Calculated properties

Q: What does rev-vdW-DF2 give for SiH2(NEt2)2 adsorbed on bare CoSi2(111), ending in a Si-Co-Si trilayer (coverage 0.91 per nm², reacted: split into SiC8H21N2 (on Co and Si) and H (on Co), 1 Si-H bond opened) (remark: not checked against measurements; other products may be lower)?
A: The energy of reactive adsorption from the gas phase, negative for exothermic adsorption is -2.52 eV.

Task: estimate the PBEsol + Boltzmann transport with a constant mean free path result for CaAu5 (space group F-43m) (r2SCAN structure) (remark: the same calculation in r2SCAN missed its lab check).
Answer: normal Hall coefficient at 295 K (low field, negative for n-type conduction) -1.31 ×10⁻¹⁰ m³/C

Q: What does DD-r2SCAN give for an interstitial Ti atom in monoclinic hafnium oxide (overall spin moment 1 μB when the defect charge is -1, 0 μB when it is -2) (remark: such values missed their lab check)?
A: The Franck-Condon photoionization energy for electron release from charge -2 is 1.21 eV.

Task: estimate the B3LYP-D4/C-PCM result for the second transition state in the aqueous cleavage of the Si-N bond of Si(NH2)2(OH)-NHSiH3 (a cluster model of silicon nitride) by water (helped by acetic acid) (3 further explicit waters, etchant at 1 mol/L, associative path; at this point: H transfer).
Answer: silicon–nitrogen separation along the bond to the leaving group 1.736 Å and imaginary frequency magnitude 654 1/cm

Q: What does r2SCAN+rVV10 give for (2,4-dimethylpentadienyl)(ethylcyclopentadienyl)ruthenium adsorbed on a full inhibitor layer of acetic acid (bound by AcOH + OH* → C2H3O2* + H2O; 0.7 per nm²) on methylated amorphous SiO2 (a model of SiOCH), with 2.8 Si-CH3 and 1.4 OH per nm² (1.45 nm² cell) (remark: not checked against measurements; one patch of a glass that a learned potential made; the slab may have a lower form)?
A: The ΔE$_{ads}$ for the molecularly adsorbed state (negative = stable) is -0.67 eV.

Q: What does transition-state theory on ωB97M-V//r2SCAN+rVV10 give for the reaction Si-H* + Hf(MeCp)2Me(OMe) → Si-Hf(MeCp)2Me* + MeOH (Hf(MeCp)2Me(OMe) = methoxo(methyl)bis(methylcyclopentadienyl)hafnium) on Si(100)-(2×1):H with one H per dimer atom (cell footprint 1.18 nm², gas pressure set to 10 Pa) (remark: r2SCAN+rVV10 missed its lab check on sticking probabilities; a lower path may exist; the saddle may be that of another motion; with estimated vibrations)?
A: The log10(k/s⁻¹) from the adsorbed state at 250 °C is -3.5.

Q: What does PBE0-D3(BJ) give for gaseous Ru(chd)(CO)3 (chd: 1,3-cyclohexadiene)?
A: The permanent electric dipole moment is 2.65 D, the ε$_{HOMO}$ is -6.57 eV, the theoretical ε$_{LUMO}$ − ε$_{HOMO}$ is 5.84 eV, the zero-point correction is 396.4 kJ/mol, the standard entropy S° at 298 K is 462 J/(mol K) and the harmonic frequency of the strongest IR band is 2092 1/cm.

Q: What does PBEsol give for polar o-ZrO$_2$ co-doped on the cation sublattice with Y (6.25%) and Nb (6.25%) ((001) film, +2% biaxial strain, Zr$_{28}$Y$_2$Nb$_2$O$_{64}$ SQS cell, single domain, axis 1 = long axis, axis 3 ∥ P (fluorite reference)) (remark: not checked against measurements)?
A: The second-order elastic constant C11 is 221 GPa, the second-order elastic constant C22 is 334 GPa, the second-order elastic constant C33 is 323 GPa, the second-order elastic constant C23 is 101 GPa, the second-order elastic constant C13 is 63 GPa and the second-order elastic constant C12 is 63 GPa.

Q: What does r2SCAN-D4//PBE0-D3(BJ) give for the gas-phase reaction TaCl2(NH2)3 → TaCl2(NH2)2 + NH2 (remark: not checked against measurements)?
A: The BDE at 298 K is 346.2 kJ/mol.

Task: estimate the transition-state theory on r2SCAN+rVV10 result for tetrakis(dimethylamido)hafnium adsorbed on a full inhibitor layer of ethanol (bound by EtOH → C2H5O* + ½ H2; 6.7 per nm²) on clean W(110) (cell footprint 1.48 nm², gas pressure set to 10 Pa) (remark: not checked against measurements; with estimated vibrations).
Answer: log10 of the equilibrium site occupancy (fraction of sites) by the intact molecule at 250 °C, neglecting reactions -9.1

Task: estimate the r2SCAN+rVV10 result for an individual Ta atom on an uncovered InP(110) substrate (reactive adsorption included) (remark: this method missed its lab check; it reacts with the surface, and a lower structure may well be missing).
Answer: energy required to remove the adatom from the surface to vacuum as a free atom 5.95 eV

Task: estimate the ωB97M-V//ωB97X-D3(BJ) result for the gas-phase dissociative ionization e⁻ + Al(MeCp)Me2 → Al(MeCp)Me⁺ + CH3 + 2 e⁻ (remark: not checked against measurements).
Answer: thermochemical onset at 0 K 8.21 eV

Q: What does RPBE//r2SCAN+rVV10 give for the reaction Br* + H* → HBr(g) (recombinative desorption) at two bonded surface atoms (Ge-Br and Ge-H) on Si(110) with H termination away from the reaction site (periodic surface cell, 1.25 nm²) (remark: not checked against measurements)?
A: The ΔE$_{rxn}$ (separated products) is 1.56 eV, the reaction energy with products still adsorbed is 1.68 eV and the energy needed to release the adsorbed product into the gas phase is -0.13 eV.

Q: What does ωB97M-V//ωB97X-D3(BJ) give for gaseous Ru(dmae)2 (name: bis(2-dimethylaminoethoxo)ruthenium) (remark: a ground state's spin is unsure)?
A: The spin degeneracy of the electronic ground state is 3.

Task: estimate the ωB97X-D3(BJ) result for gaseous RhS2⁺ (triplet, rearranged, cation of: rhodium disulfide) (remark: a ground state's spin is unsure).
Answer: Hirshfeld atomic charge of Rh 0.62 e, Hirshfeld charge on each S atom 0.19 e, Hirshfeld spin population ρ$_{spin}$(Rh) 1.09 and unpaired spin population on each sulfur from Hirshfeld analysis 0.46

Q: What does ωB97M-V/C-PCM//B3LYP-D4 give for Ge–O bond cleavage in Ge(OH)$_3$-OGeH$_3$ (a cluster model of GeO$_2$) by HF$_2$⁻ in aqueous solution (3 additional explicit water molecules, 1 M etchant, associative mechanism) (remark: this method missed its lab check)?
A: The reactant-complex free energy at 25 °C, referenced to the free reactants is 15.2 kJ/mol, the free energy of the Ge–F bond-forming transition state TS1 relative to the isolated reactants at 25 °C is 34.6 kJ/mol, the free energy of intermediate 1 (adduct) at 25 °C with respect to the separated reactants is 4.0 kJ/mol, the TS2 free energy referenced to the free reactants (H-transfer step, T = 25 °C) is 22.5 kJ/mol, the ΔG(IM2) relative to isolated reactants (adduct, T = 25 °C) is 11.0 kJ/mol and the TS3 free energy vs. free reactants (Ge-O bond rupture, 25 °C) is 21.3 kJ/mol.

Task: estimate the r2SCAN+rVV10 on rescaled rev-vdW-DF2 geometries result for one indium atom incorporated on the ruthenium sublattice of RuAl at 1.3 Å below the aluminum-terminated (100) face (remark: the same calculation in rev-vdW-DF2 missed its lab check on pure metals).
Answer: E$_{subst}$ for In replacing Ru, with μ(In) = E(InH$_3$, gas) − (3/2)E(H$_2$, gas) and μ(Ru) = E(solid Ru) per atom 0.24 eV and segregation energy relative to the equivalent site 4.3 Å below the surface (negative if this site is favored) 1.37 eV

Task: estimate the ωB97M-V//ωB97X-D3(BJ) result for gaseous CH3CHNHCHNCH(CH3)2 (remark: not checked against measurements).
Answer: adiabatic electron affinity (AEA) 0.22 eV

Task: estimate the HSE06 result for w-AlN with 6.25% Zr and 2.08% compensating vacancies on the cation sublattice (unstressed, disorder represented by a single Al$_{44}$Zr$_3$N$_{48}$ quasirandom cell) (remark: this method missed its lab check).
Answer: theoretical electronic band gap (counting any defect levels) 3.76 eV

Task: estimate the transition-state theory on HSE06-D3(BJ)//r2SCAN+rVV10 (no better than guessing on published processes) result for the initial uptake of MoCl5 after the inhibitor butanethiol (100 Pa; a full layer wherever it stays) on amorphous MoO3 with 4.1 OH per nm² (a model of molybdenum's native oxide) versus amorphous SiO2 with 4.1 OH per nm² (precursor at 10 Pa) (remark: r2SCAN+rVV10 missed its lab check on sticking probabilities; first steps on ideal surfaces, not a film's selectivity; one patch of a glass that a learned potential made; the limits are for a further step that takes 1 s or no time; the slab has a lower form; this approach missed its lab check on selectivity; uptake on SiO2 may be too low; uptake on oxidised Mo is rough).
Answer: lower bound on log₁₀(r_Mo,ox/r_SiO$_2$) for oxidized Mo at 250 °C -17.0, lower bound on log₁₀(r_Mo,ox/r_SiO$_2$) for oxidized Mo at 400 °C -16.3, upper end of the estimated range of log10 of the oxidized Mo to SiO$_2$ uptake rate ratio at 250 °C -3.9 and upper end of the estimated range of log10 of the oxidized Mo to SiO$_2$ uptake rate ratio at 400 °C -3.1

Q: What does LAK on r2SCAN geometries give for a Zn atom (bonded to 5 O; to 4 O without the defect; 2.57 Å from the defect) at interstitial H (charge -1; as a hydroxyl; nearest metals Ga at 2.5 Å, Ga at 2.6 Å, Zn at 2.6 Å, In at 2.7 Å and Ga at 2.8 Å) in InGaZnO$_4$ (amorphous, quench rate = 270 K/ps) (remark: such values missed their lab check; a learned potential made the glass; it may ionize in a larger cell; metals trap two of the electrons, and in HSE06 such forms are almost never as stable as charge +1; includes a lasting rearrangement of the glass)?
A: The ⁶⁷Zn NQCC (C_Q) is -29.6 MHz.

Q: What does B2GP-PLYP-D3(BJ)//ωB97X-D3(BJ) give for the reaction FeOF$_2$(g) + e⁻ → FeF$_2$(g) + O⁻(g) (remark: not checked against measurements; the double hybrid and the other functionals disagree; spin-contaminated; an electronic state is unsure)?
A: The thermochemical onset at 0 K is -0.50 eV.

Task: estimate the harmonic transition-state theory on RPBE//rev-vdW-DF2 result for the reaction HCl* + O* → OH* + Cl* on Si-terminated Mo$_5$Si$_3$(110).
Answer: log10 of the forward rate constant in site⁻¹ s⁻¹ at 200 °C and unit coverages 9.2, log10 of the forward rate constant in site⁻¹ s⁻¹ at 300 °C and unit coverages 9.6, log10 of the forward rate constant in site⁻¹ s⁻¹ at 400 °C and unit coverages 9.9 and log10 of the reverse rate coefficient in s⁻¹ per surface site at 300 °C, for unit coverages of the reacting species 3.2

Task: estimate the B2GP-PLYP-D3(BJ)//ωB97X-D3(BJ) result for dissociative electron attachment to gas-phase CH producing C⁻ and H (remark: not checked against measurements).
Answer: thermochemical onset at 0 K 2.18 eV